{"formula": "MnPtF6", "sg": "R-3", "case": "uniaxial [11-20] strain of +3%, laterally clamped", "xc": "HSE06 hybrid DFT", "calculated band gap E_g [eV]": 3.74}
{"formula": "PdAu2Zn", "sg": "P4mm", "xc": "r2SCAN+rVV10", "formation energy per atom [eV/atom]": -0.27}
{"formula": "Li2TlSbO4", "sg": "I-42m", "xc": "GGA-PBEsol", "θ_D from the mean sound velocity [K]": 208.4}
{"formula": "La6As2SbBi3", "sg": "C2/m", "xc": "HISS", "volume per atom [Å3/atom]": 33.9}
{"formula": "In2AlGaSe4", "sg": "C2", "xc": "r2SCAN+rVV10", "CBM effective mass [m_e]": 0.29}
{"formula": "Mg4NiRh", "sg": "Cmmm", "case": "(010) biaxial strain, ε = -1%", "xc": "r2SCAN-L", "volume per atom [Å3/atom]": 16.4}
{"formula": "Sn3S3Se2Te", "sg": "P3m1", "xc": "HSE06 hybrid DFT", "remark": "doubtful: it includes the strain energy of another functional's geometry", "formation energy per atom [eV/atom]": -0.27}
{"formula": "LaAgN", "sg": "P4/nmm", "xc": "HSE06 hybrid DFT", "volume per atom [Å3/atom]": 18.8}
{"formula": "Ni2CuIn", "sg": "Pmmm", "xc": "r2SCAN meta-GGA", "ρ [g/cc]": 9.478, "mean nearest-neighbour distance [Å]": 2.528, "cell parameter a [Å]": 2.892, "b lattice parameter [Å]": 3.261, "c [Å]": 5.495, "shortest Ni nearest-neighbor distance [Å]": 2.478}
{"formula": "MgCdZn2Te4", "sg": "R3m", "xc": "r2SCAN meta-GGA", "wavenumber of the lowest-lying optical phonon at the Brillouin zone centre (negative if imaginary) [cm-1]": 27.49, "average ε_∞": 6.972, "long-wavelength index of refraction (isotropic average)": 2.640}
{"formula": "Cu3Al2NiO6", "sg": "C2/m", "xc": "r2SCAN meta-GGA", "density of electronic states g(E) within roughly 0.4 eV on either side of the Fermi level [states/eV per atom]": 0.304, "spin polarisation near the Fermi level [%]": 73.37, "frequency of the highest optical mode at Γ in the computed cell [cm-1]": 745.2, "largest single-site spin moment (m_max) [Bohr magnetons]": 1.362, "ΔH_mix relative to CuNiO2 (R-3m) and CuAlO2 (R-3m) [meV atom⁻¹]": -4.372}
{"formula": "BaSrBiTaO6", "sg": "R3", "xc": "optB88-vdW", "CBM effective mass [m_e]": 0.56}